{"compound": "ordered In0.5Ga0.5As", "space_group": "#160", "system": "using the InGaP2 cell parameters", "method": "HSE06", "calculated energy gap [eV]": 1.11, "lab value": "unstrained In0.5Ga0.5As (alloy, F-43m): band gap 0.81 eV"}
{"compound": "CrCuSe4", "space_group": "#10", "system": "using the CrAuSe4 cell parameters", "method": "GAM", "calculated energy gap [eV]": 0.00}
{"compound": "MnAu2Ga", "space_group": "#225", "system": "under uniaxial strain of -1.2% in the [110] direction", "method": "PBEsol", "remark": "without LO-TO splitting", "highest Γ-point phonon frequency [1/cm]": 177}
{"compound": "SrSbAs", "space_group": "P3m1", "method": "HSEsol", "remark": "doubtful", "mean carrier speed at the Fermi energy [10⁵ m/s]": 5.674}
{"compound": "Pb3SnSe4", "space_group": "#65", "system": "using the Ca3SnSe4 cell parameters", "method": "r2SCAN", "avg. NN distance r_NN [Å]": 2.974, "mean bond length between the Pb site and its 6 nearest neighbours [Å]": 3.004}
{"compound": "YRhTe", "space_group": "#216", "system": "-2.4% equibiaxial strain in (111)", "method": "r2SCAN", "strain energy E_s [meV per atom]": 15.29, "avg. in-plane stress (+ = tension) [GPa]": -4.482}
{"compound": "CaAu2AlS4", "space_group": "#121", "method": "r2SCAN", "near-Fermi-level density of states (DOS, window half-width ≈ 0.2 eV) [states/eV per atom]": 0.264}
{"compound": "BaBi2Al2O7", "space_group": "#155", "system": "(0001)-plane biaxial strain: +1.5%, cell clamped out of plane", "method": "r2SCAN+rVV10", "calculated direct gap E_g,dir [eV]": 3.963}
{"compound": "ZnScTlSSe3", "space_group": "#1", "method": "WC", "orientationally averaged effective hole mass (harmonic average) [m_0]": 0.487}
{"compound": "Ga3Al2Bi3Sb2", "space_group": "#5", "system": "+0.8% equibiaxial strain in (001)", "method": "r2SCAN", "minimum optical phonon frequency ω_min at the Γ point (imaginary modes negative) [1/cm]": 54.74}
{"compound": "TiWCN", "space_group": "#31", "method": "PET-OMAD-S (machine-learned potential)", "remark": "without LO-TO splitting", "highest Γ-point phonon frequency [1/cm]": 731}
{"compound": "VClBr3", "space_group": "#31", "system": "at a pressure of 3 GPa", "method": "HSE06+D3(BJ)", "maximum atom-resolved spin moment [μB]": 0.952}
{"compound": "SiSbSe3", "space_group": "R-3", "method": "rVV10", "Hill shear modulus [GPa]": 14.67, "polycrystalline Young's modulus (Hill) [GPa]": 37.93, "stiffness matrix element C11 [GPa]": 74.96, "stiffness matrix element C12 [GPa]": 28.57, "stiffness matrix element C13 [GPa]": 15.34}
{"compound": "Sn2Pb2STe2Se", "space_group": "Pm", "method": "r2SCAN+rVV10", "volume per atom [Å^3/atom]": 30.4}
{"compound": "Sc3Zn4Si2", "space_group": "#189", "method": "PET-MAD-S 1.6 (machine-learned potential)", "minimum optical phonon frequency ω_min at the Γ point (imaginary modes negative) [1/cm]": 128.1}
{"compound": "PbMgCd2TeSSe2", "space_group": "#1", "method": "r2SCAN+rVV10", "remark": "doubtful: it includes the strain energy of another functional's geometry", "ΔH_f [eV/atom]": -0.77}